r²SCAN run on Nb2WMo2 in Cmcm finished: formation energy = -0.10 eV/atom
r²SCAN run on Mg-Nb-Zn compound Mg14NbZn in Amm2, No. 38 finished: formation energy = 0.07 eV/atom